DFT results

We ran r2SCAN with hybrid band edges on amorphous LaYO3 on 4H-SiC (remark: a learned potential made the glass; this method failed a lab check: barrier for electrons) and found that its conduction band discontinuity ΔE_c (positive if higher in LaYO₃) is -0.0420 eV. We ran r2SCAN+rVV10 with HSE06 band edges on P63/mmc ZrNi3(10-10) on Fm-3m CaO(100) (remark: this method failed a lab check: a barrier's change between two metals on one substrate) and found that its n-type barrier height is 1.67 eV and its p-type barrier height is 3.64 eV. We ran r2SCAN+rVV10 with HSE06 band edges on t-ZrO₂ (100) contacted by TbMg (100) (remark: this method failed a lab check: a barrier's change between two metals on one substrate; 4f levels left out) and found that its n-type barrier height is 0.883 eV and its p-type barrier height is 4.81 eV. When P63/mmc V2AlC(0001) on Fd-3m C(111) is calculated with r2SCAN+rVV10 with HSE06 band edges (remark: this method failed a lab check: a barrier's change between two metals on one substrate), the n-type barrier height is 4.39 eV and the p-type barrier height is 0.914 eV. When CuAlTe₂ (110) contacted by TaO₂ (100) is calculated with r2SCAN+rVV10 with HSE06 band edges (remark: this method failed a lab check: a barrier's change between two metals on one substrate), the n-type barrier height is 1.45 eV and the p-type barrier height is 0.656 eV. When ZnF₂ (101) contacted by LaZn₅ (0001) is calculated with r2SCAN+rVV10 with HSE06 band edges (remark: this method failed a lab check: a barrier's change between two metals on one substrate), the n-type barrier height is 1.31 eV and the p-type barrier height is 4.85 eV. We ran r2SCAN+rVV10 with HSE06 band edges on MgO (100) contacted by hexagonal Co (0001) (remark: this method failed a lab check: a barrier's change between two metals on one substrate) and found that its n-type barrier height is 3.56 eV and its p-type barrier height is 3.13 eV. When K₂O (111) contacted by Au (111) is calculated with r2SCAN+rVV10 with HSE06 band edges (remark: this method failed a lab check: a barrier's change between two metals on one substrate), the n-type barrier height is 2.57 eV and the p-type barrier height is 0.644 eV. When MgS (100) contacted by β-MoTe₂ (001) is calculated with r2SCAN+rVV10 with HSE06 band edges (remark: this method failed a lab check: a barrier's change between two metals on one substrate), the n-type barrier height is 2.63 eV and the p-type barrier height is 1.20 eV. When Cmcm YGe(001) on Fd-3m C(110), fit 3 is calculated with r2SCAN+rVV10 with HSE06 band edges (remark: this method failed a lab check: a barrier's change between two metals on one substrate), the n-type barrier height is 4.19 eV and the p-type barrier height is 1.12 eV. We ran r2SCAN with hybrid band edges on the interface between a-Al₀.₉In₀.₁O₀.₉₁N₀.₃₉ and 4H-SiC (remark: a learned potential made the glass; this method failed a lab check: barrier for electrons) and found that its conduction band discontinuity ΔE_c (positive if higher in Al₀.₉In₀.₁O₀.₉₁N₀.₃₉) is -0.302 eV. We ran r2SCAN+rVV10 with HSE06 band edges on Immm V3B4(001) on Fm-3m MgO(100) (remark: this method failed a lab check: a barrier's change between two metals on one substrate) and found that its n-type barrier height is 1.77 eV and its p-type barrier height is 4.92 eV.